compound & space group & case & theory & remark & density of states N(E) averaged over approximately EF ± 0.4 eV [states/eV per atom] \\
\hline
trigonal Zr₃CN₂ & P-3m1 & neutral Nᵢ, 36-atom supercell & DFT (LDA) & - & 0.266 \\
YNi2B2C & I4/mmm & Cu substituting for Ni, 25% Cu & DFT-PBEsol & - & 0.448 \\
Th4Al7Zn & C2221 & middle pair & r2SCAN+SOC & - & 0.730 \\
hexagonal Th₅Bi₃ & P6₃/mcm & - & DFT (LDA) & - & 1.240 \\
NiAs-type NiSb & - & - & DFT (LDA) & - & 0.537 \\
rhombohedral MgSnAs₂ & R3m & neutral V_As (next to 3 Mg and 1 Sn), 28-atom supercell & DFT-PBE & doubtful: the average over energy may be far from the value at the Fermi level itself, and can even change the other way & 0.131 \\
tetragonal HfZr₂TiN₄ & P4/mmm & W_Zr, doped with 25% tungsten & DFT-PBE & - & 0.391 \\
Nb3CN2 & P6322 & - & SCAN & - & 0.326 \\
rhombohedral TaMo & R-3m & - & DFT-r2SCAN & - & 0.769 \\
ZrTaNb2N4 & P-6m2 & neutral Zr-on-Nb antisite, 32-atom cell & DFT-PBEsol & - & 0.267 \\
trigonal TiCuAl₃ & P3m1 & Zn_Cu, substitution level 1/6 & DFT-PBEsol & - & 0.561 \\
ScRh3B & Pm-3m & - & DFT-PBE & - & 0.534 \\